Computed values

theta-Al2O3 in C2/m, vacancy of Al, charge +2, spin 3/2, on the Al site with 4 O at a mean 1.77 Å, about C1 symmetry, nucleus: Al with 6 O at 1.85 to 2.00 Å, 1.9 Å from the atom with the most spin, mean of 2 alike
functional: HSE06
remark: a lower, rearranged state exists; the state is in doubt; the ground state is unsure; the isotropic part lacks core polarization
isotropic component of the aluminum-27 hyperfine interaction: -7.89 MHz
²⁷Al dipolar hyperfine coupling b (A_∥ = a_iso + 2b): 0.40 MHz

w-AlN, vacancy–hydrogen complex (Vac_N–Hᵢ), charge +1, spin 1/2, about C1 symmetry, nucleus: Al with 1 H at 1.79 Å and 3 N at 1.84 to 1.85 Å, 3.43 Å from the atom with the most spin
functional: HSE06
remark: this charge is never the stable one; the isotropic part lacks core polarization
isotropic component of the aluminum-27 hyperfine interaction: 30.1 MHz
²⁷Al dipolar hyperfine coupling b (A_∥ = a_iso + 2b): 4.07 MHz